DFT results

With PBEsol+DMFT, we obtain for the (100) surface plane of AlMn in Pmma, no. 51 (d_slab = 8.5 Å) a largest lasting magnetic moment of any d shell in the paramagnetic regime of 2.819 μ_B and a maximum short-time (τ = 0) d-shell moment of 3.147 μ_B. With PBEsol, we obtain for AlTa5Si2 in I4/mcm, no. 140 a compression modulus of 215 GPa. With HSE12s, we obtain for HgCd3Se4 in Pmc21, no. 26 a theoretical lowest direct band-gap energy E_dir of 1.228 eV. With PBEsol, we obtain for YSc2N3 in Pmmn a compression modulus of 195 GPa. Calculations on neutral interstitial H (H_i) in Na2K3RbAs2 in P3m1, no. 156 (32 atoms per supercell) with BEEF-vdW (remark: doubtful: the moment doesn't fit the electron count, so bands are partly filled on this k-mesh) yield a M_tot per cell of 0.517 μ_B and a largest local magnetic moment (spin contribution) of 0.043 μ_B. With r2SCAN, we obtain for the (001) surface plane of Al2Cu3Au2 in C2/m, no. 12 (d_slab = 12.6 Å) a nearest-neighbor distance averaged over all atoms of 2.553 Å, a z_max − z_min of the slab's atomic positions of 11.09 Å and a shortest nearest-neighbor distance of 2.493 Å. With HSE06, we obtain for Hg2Cd2MgS5 in I-4m2, no. 119 a theoretical lowest direct band-gap energy E_dir of 1.698 eV. With LDA, we obtain for NbAgS3 in Cmcm, no. 63 (remark: doubtful: it includes the strain energy of another functional's geometry) a formation enthalpy of -0.88 eV/atom. Calculations on a Ca atom occupying a K lattice site (Ca_K) in AlAg2KF6 in R-3, no. 148 (substituted fraction x = 1/4) with PBEsol yield a theoretical widest gap in the density of states around E_F of 1.887 eV and a theoretical E_LUMO − E_HOMO of 0.000 eV. With r2SCAN+SOC, we obtain for the (010) surface plane of Sr2N2Cl in C2/c, no. 15 (d_slab = 8.1 Å) a VBM depth below vacuum of 1.75 eV. Calculations on a neutral Mg antisite on the Cd site (Mg_Cd) in CdMgTe2 in Pmn21, no. 31 (32 atoms per supercell, pure elements as reference) with HSE06 (remark: doubtful: it includes the strain energy of another functional's geometry) yield a formation energy of -0.89 eV. With HSE06, we obtain for BaTa2Se2S4 in Cm an average S nearest-neighbor distance of 2.364 Å and an average Se nearest-neighbor distance of 2.400 Å. Calculations on LiH3S2 in C2/m, no. 12 with MACE-MPA-0+D3(BJ) (machine-learned potential) (remark: doubtful: it relaxed to a cell whose proportions differ from the given one's by over 8%) yield a formation enthalpy of -0.56 eV/atom. Calculations on a Zn atom occupying an Ag lattice site (Zn_Ag) (next to 12 Ag) in Cu2Ag3 in P4/mmm, no. 123 (substituted fraction x = 1/24) with r2SCAN yield a density of states N(E) averaged over approximately E_F ± 0.4 eV of 0.270 states/eV per atom. With HSE06, we obtain for the (100) surface plane of Al4GaN5 in I-4, no. 82 (d_slab = 10.4 Å) a VBM depth below vacuum of 6.48 eV. With r2SCAN+SOC, we obtain for a neutral missing Se atom (v_Se) in Pb3Zr5Se in P63/mcm, no. 193 (36 atoms per supercell) a density of states N(E) averaged over approximately E_F ± 0.4 eV of 0.503 states/eV per atom. Calculations on Al2AgCo in P-3m1, no. 164 with PBEsol+SOC yield a density of states N(E) averaged over approximately E_F ± 0.2 eV of 0.488 states/eV per atom, a largest local magnetic moment (spin contribution) of 0.727 μ_B and a magnitude of the largest atomic orbital magnetic moment of 0.024 μ_B. With r2SCAN, we obtain for a Sb atom occupying a Se lattice site (Sb_Se) (site 4 of 5) in Sn4Ge4S3Se5 in Pm, no. 6 (substituted fraction x = 1/10) a theoretical widest gap in the density of states around E_F of 0.759 eV and a theoretical E_LUMO − E_HOMO of 0.000 eV. Calculations on the (010) surface plane of WLuO4 in P2/c, no. 13 (d_slab = 16.4 Å) with HSE06 (remark: doubtful: it includes the strain energy of another functional's geometry) yield an E_surf of 0.62 J/m2. Calculations on Be2MgTe3 in Cc, no. 9 with PBEsol yield a softest optical mode frequency at q = 0 (negative if unstable) of 53.44 cm^-1. With BEEF-vdW, we obtain for a neutral Cu vacancy (12-fold site) in SrCu12 in C2/m (26-atom cell) a density of states N(E) averaged over approximately E_F ± 0.4 eV of 0.327 states/eV per atom. Calculations on a Te atom occupying a Se lattice site (Te_Se) in a sheet of Hf2S3Se (substituted fraction x = 1/6) with HSE03 yield an electron affinity (EA) of 5.09 eV. Calculations on Ti3Ir2NiInAl2 in Amm2 with PBEsol yield a θ_D from the mean sound velocity of 408.7 K. Calculations on AlGa2B2As5 in R3m, no. 160 with sX-LDA yield a theoretical widest gap in the density of states around E_F of 0.621 eV and a theoretical E_LUMO − E_HOMO of 0.621 eV. With rVV10, we obtain for a 2D form of Te2As2Se in R-3m, no. 166 (2-layer) an energy of cleavage of 0.45 J/m2. Calculations on NaK5P2 in P3m1, no. 156 with PBEsol yield a Γ-point frequency of the computational cell's topmost phonon branch of 192.0 cm^-1. Calculations on Ta substituting for Mo in TiNbMo in P3m1 (1 in 9) with HSE06 yield a density of states N(E) averaged over approximately E_F ± 0.4 eV of 0.868 states/eV per atom. Calculations on InZnLaCa in F-43m, no. 216 with PBEsol yield a softest optical mode frequency at q = 0 (negative if unstable) of 83.85 cm^-1. With HSE06, we obtain for the (001) surface of Mn5Co6Si in Immm (17.8 Å film) a net magnetic moment μ of 2.23 μ_B/atom. With r2SCAN, we obtain for Cu4YLa3S4Te4 in P1, no. 1 a transverse elastic wave velocity in the polycrystal of 2.320 km s⁻¹ and a θ_D from the mean sound velocity of 269.7 K. Calculations on the (100) surface plane of ZrLaSi in P4/nmm, no. 129 (d_slab = 8.5 Å) with r2SCAN yield a workfunction of 2.95 eV. Calculations on Zn10Au3PdMg2 in Cm, no. 8 with PET-MAD-S 1.6 (machine-learned potential) yield a formation enthalpy of -0.26 eV/atom.